Compound  Symmetry  Case  Method  Remark  Result
KRhF<sub>6</sub>  No. 148  pressure: 5 GPa  DFT-HSE06  without LO-TO splitting  highest optical phonon frequency at Γ 673 cm^-1
ordered Sc<sub>0.5</sub>Al<sub>0.5</sub>N  No. 166  pressure: 4 GPa  DFT-PBEsol  without LO-TO splitting  highest optical phonon frequency at Γ 695 cm^-1
ordered Na<sub>0.5</sub>Li<sub>0.5</sub>ScTe<sub>2</sub>  No. 82  -  r2SCAN+D3(BJ)  without LO-TO splitting  highest optical phonon frequency at Γ 271 cm^-1
ordered Sc<sub>0.75</sub>In<sub>0.25</sub>N  No. 12  -  DFT-HSE06  -  theoretical band gap 2.04 eV